First-principles data

We ran rev-vdW-DF2 on a neutral vacant Pt site (Va_{Pt}) (site 3 of 4) in Pt4SSe4Te3 (space group Pm, #6) (24-site supercell) and found that its density of states within about 0.4 eV of the Fermi level is 0.340 states/eV per atom. We ran PBEsol on substitutional As on the Sb site (As_{Sb}) in Pt9Y2Sb (space group P4/mmm, #123) (1 in every 4 substituted) and found that its density of states within about 0.4 eV of the Fermi level is 0.508 states/eV per atom. We ran HSE06 on a neutral vacant vanadium site (Va_{V}) (next to 8 V) in Mo2V5Nb (space group I4/mmm, #139) (32-site supercell) and found that its density of states within about 0.4 eV of the Fermi level is 0.978 states/eV per atom. We ran LDA on Ru6GeSi5 (space group Pmmm) and found that its density of states within about 0.4 eV of the Fermi level is 0.180 states/eV per atom. When AlHg2Cu5 (space group Fmmm, #69) is calculated with r2SCAN+D3(BJ)+SOC, the density of states within about 0.4 eV of the Fermi level is 0.238 states/eV per atom. When substitutional Li on the Pd site (Li_{Pd}) in Zn7Pd (space group Fm-3m, #225) (1 in every 4 substituted) is calculated with LDA, the density of states within about 0.4 eV of the Fermi level is 0.284 states/eV per atom. We ran r2SCAN+SOC on Mg2Rh (space group I4/mcm) and found that its density of states within about 0.4 eV of the Fermi level is 0.397 states/eV per atom. We ran HSE06 on InPdGd (space group P31m, #157) and found that its density of states within about 0.4 eV of the Fermi level is 0.477 states/eV per atom, its spin polarisation near the Fermi level is -4.15 % and its largest spin moment on one atom is 7.198 μB.